loss of one B atom from adsorbed BNB to the Ir(111) surface, leaving BN* and B*
functional: rev-vdW-DF2
remark: this method missed its lab check
transition-state energy relative to the adsorbed reactant: 1.63 eV

cyclo[CCHCHCH(O)CHCH]* + * → cyclo[CCCHCH(O)CHCH]* + H* over Ru(10-15)
functional: rev-vdW-DF2
remark: this method missed its lab check
transition-state energy relative to the adsorbed reactant: 0.73 eV

the reaction SiH3OH* → SiH3* + OH* on Mo(110)
functional: optB88-vdW//rev-vdW-DF2
remark: the same calculation in rev-vdW-DF2 missed its lab check; it probably has a faster way to split
transition-state energy relative to the adsorbed reactant: 0.58 eV
E_TS − E(gas-phase reactant): -1.82 eV

RhCl(PF3)2* dissociation into RhCl(PF3)* and PF3* on Rh(111)
functional: r2SCAN+rVV10//rev-vdW-DF2
remark: the same calculation in rev-vdW-DF2 missed its lab check; it probably has a faster way to split; the slab's lower magnetic state isn't used
transition-state energy relative to the adsorbed reactant: 0.19 eV
E_TS − E(gas-phase reactant): -3.67 eV

transfer of N(CH3)2 from adsorbed Al(N(CH3)2)F to the Al-terminated RuAl(100) surface leaving adsorbed AlF
functional: r2SCAN+rVV10//rev-vdW-DF2
remark: the same calculation in rev-vdW-DF2 missed its lab check
transition-state energy relative to the adsorbed reactant: 1.30 eV

CH3CH* dissociation into CH3* and CH* on Cu(111)
functional: RPBE//rev-vdW-DF2
transition-state energy relative to the adsorbed reactant: 1.40 eV

fragmentation of surface-bound SiHCH3 into surface-bound CH3 and SiH on the silicon-terminated (10-11) face of MoSi2 in its hexagonal form
functional: r2SCAN+rVV10//rev-vdW-DF2
remark: the same calculation in rev-vdW-DF2 missed its lab check
transition-state energy relative to the adsorbed reactant: 1.11 eV